| Crystal | Space group | System | Method | Remark | Result | expt. |
|---|---|---|---|---|---|---|
| cubic TaC | - | Ti(Ta), 1 in 27 | HSE06 hybrid DFT | - | substitution energy -1.04 eV | - |
| orthorhombic CaMgGe | Pnma | (001) surface plane, 12.4 Å film | DFT (PBEsol) | - | surface energy 0.91 J/m² | - |
| rhombohedral Hf2GaN | R3m | (11-20) surface plane, 9.5 Å film | DFT (PBEsol) | - | density of states within about 0.2 eV of the Fermi level 0.537 states/eV per atom | - |
| orthorhombic Cu2GeS3 | Imm2 | As(S) (next to 3 Cu and 1 Ge), 1 in 15 | rev-vdW-DF2 | doubtful: it includes the strain energy of another functional's geometry | substitution energy 1.40 eV | - |
| La4PoTe3 | Pm-3m | neutral La vacancy (next to 6 Te), 32-atom cell | r2SCAN meta-GGA | - | mean outward shift of the defect site's first shell of neighbours -0.034 Å; largest shift of a host atom 0.034 Å | - |
| hexagonal SrZn2 | P6/mmm | Ag(Zn), 1 in 24 | HSE06 hybrid DFT | - | substitution energy -0.12 eV | - |
| monoclinic LaAuO3 | P21/m | (100) surface plane, 7.6 Å film | DFT (PBEsol) | - | surface energy 0.62 J/m² | - |
| tetragonal RhNi3Al4 | P4/mmm | Cu(Ni) (site 1 of 2), 1 in 12 | optB88-vdW | - | density of states within about 0.4 eV of the Fermi level 0.440 states/eV per atom | - |
| tetragonal GeSe2 | I-42d | Si(Ge), 1 in 16 | r2SCAN meta-GGA | - | substitution energy -0.61 eV | - |
| rhombohedral NaScAg2Cl6 | R3 | - | HSE06 hybrid DFT | - | calculated widest gap near the Fermi level 4.530 eV; calculated gap between filled and empty levels 4.530 eV | - |
| tetragonal Ti2VSi2 | P4/mbm | - | DFT (PBEsol) | - | lattice constant a 6.438 Å; lattice constant c 3.433 Å; density 4.734 g/cm³; mean distance to the nearest neighbour 2.448 Å; shortest distance between two atoms 2.369 Å | - |
| RuCo2Ni | P-6m2 | (11-20) surface, 3.8 Å film | HSE06 hybrid DFT | doubtful: it includes the strain energy of another functional's geometry | surface energy 1.86 J/m² | - |
| tetragonal Ba4AsP | P4/mmm | (101) surface plane, 8.8 Å film | r2SCAN+D3(BJ) | - | surface energy 0.45 J/m² | - |
| Ta8CoNi3Al12 | R-3m | - | EAM (force field) | doubtful: it relaxed to a cell whose proportions differ from the given one's by over 8% | bulk modulus 124 GPa | - |
| CuNiSbS3 | P212121 | (010) surface, 3.7 Å film | r2SCAN+SOC | doubtful: it includes the strain energy of another functional's geometry | surface energy 0.55 J/m² | - |
| zinc-blende ZnSe | F-43m | B substituting for Zn, 1 in 16 | HSE06 hybrid DFT | - | calculated widest gap near the Fermi level 2.240 eV; calculated gap between filled and empty levels 0.000 eV | undoped ZnSe (F-43m): band gap = 2.58 eV (298 K, direct) |
| Ti3NiS6 | R-3 | (11-20) surface, 8.6 Å film | r2SCAN+rVV10 | doubtful: it includes the strain energy of another functional's geometry | surface energy 0.85 J/m² | - |
| tetragonal Zr3TiRh4 | P4/mmm | Hf(Zr) (12-fold site), 1 in 12 | r2SCAN meta-GGA | - | substitution energy -0.15 eV | - |
| rhombohedral Sr2RuGa | R3m | - | HSE06 hybrid DFT | - | volume 33.0 Å³ per atom | - |
| monoclinic RhAgTe4 | P2/m | (100) surface plane, 15.4 Å film | r2SCAN meta-GGA | - | density of states within about 0.2 eV of the Fermi level 0.328 states/eV per atom | - |
| tetragonal Ge7Si3 | I-4m2 | V(Si)⁰ (site 1 of 2), 50-atom cell | HSE06 hybrid DFT | doubtful | calculated widest gap near the Fermi level 0.505 eV; net spin moment of the cell 0.250 μB; largest spin moment on one atom 0.020 μB | - |
| tetragonal Sr2CaZn3Sn4 | P-4m2 | V(Sn)⁰ (site 1 of 3), 30-atom cell | r2SCAN meta-GGA | - | mean outward shift of the defect site's first shell of neighbours 0.040 Å; largest shift of a host atom 0.116 Å | - |
| TiNi2Al | Fm-3m | - | r2SCAN+rVV10 | - | density of states within about 0.4 eV of the Fermi level 0.735 states/eV per atom | - |
| rhombohedral Ca2SCl2 | R-3m | sheet, 2 layers | rev-vdW-DF2 | - | cleavage energy 0.17 J/m² | - |